| compound | symmetry | case | measured | theory | E_form [eV/atom] |
|---|---|---|---|---|---|
| tetragonal La2ThO4I2 | I4/mmm | - | - | r²SCAN+D4 | -3.47 |
| Sc2RuIr | Fm-3m | - | - | r2SCAN | -0.90 |
| rhombohedral CaThSbAs | R3m | - | - | HSE06 | -1.34 |
| tetragonal Cs2AgGeBr4Cl2 | I4/mmm | NM calculation | - | r²SCAN+rVV10 | -1.32 |
| rhombohedral sodium zinc scandium selenide (NaZnScSe3) | R3m | - | - | r2SCAN | -1.49 |
| GaSe | P3m1 | - | GaSe (phase not stated): formation enthalpy = -145 kJ/mol (single crystal, 298.15 K, combustion and synthesis calorimetry) | r²SCAN+D4 | -0.68 |
| tetragonal tungsten beryllium boride (WBeB) | I41md | - | - | r2SCAN | -0.25 |
| CdClF | P4/nmm | - | - | rev-vdW-DF2 | -1.68 |